First-principles data

1. 4-layer WSe₂ with AbA CaC BcB CbC stacking, atomic planes listed from the bottom, A/B/C for anions and a/b/c for cations: HSE06 on r2SCAN+rVV10 geometries (remark: not checked against measurements) valence band maximum relative to the vacuum above (at Γ) -5.227 eV, share of the valence band maximum on layer 1 from the bottom 17 %, share of the valence band maximum on layer 2 from the bottom 47 %, share of the valence band maximum on layer 3 from the bottom 30 %, share of the valence band maximum on layer 4 from the bottom 6 %, conduction band minimum relative to the vacuum above (at 0.53 of the way from Γ to K) -3.565 eV
2. 6-monolayer-thick WS₂ film with AbA/BcB/CaC/AbA/BcB/CaC stacking order, atomic planes listed from the bottom, A/B/C for anions and a/b/c for cations: optB86b-vdW (remark: not checked against measurements) valence band maximum relative to the vacuum above -5.418 eV, conduction band minimum relative to the vacuum above -4.407 eV
3. 4-layer stack of BN in Ab Ca Bc Cb stacking, atomic planes listed from the bottom, A/B/C for anions and a/b/c for cations: rev-vdW-DF2 with spin-orbit coupling (remark: not checked against measurements) valence band maximum relative to the vacuum above (at 0.95 of the way from Γ to K) -6.040 eV, share of the valence band maximum on layer 1 from the bottom 0.00 %, share of the valence band maximum on layer 2 from the bottom 1 %, share of the valence band maximum on layer 3 from the bottom 37 %, share of the valence band maximum on layer 4 from the bottom 63 %, conduction band minimum relative to the vacuum above (at M) -1.863 eV
4. few-layer MoS₂ (N = 3) in the AbA CaC AbA configuration, atomic planes listed from the bottom, A/B/C for anions and a/b/c for cations: rev-vdW-DF2 (remark: not checked against measurements) valence band maximum relative to the vacuum above -5.625 eV, conduction band minimum relative to the vacuum above -4.551 eV